| Compound | Theory | Remark | Migration barrier of the pair of substitutional Co and a vacancy on Cu sites (along [1-10]) [eV] | Migration barrier of the pair of substitutional Co and a vacancy on Cu sites (along [11-2]) [eV] |
|---|---|---|---|---|
| diffusion of Co within the plane of the Σ3 (111)/[1-10] symmetric tilt GB of FCC Cu | DFT-r2SCAN | this method missed its lab check | 0.83 | 0.83 |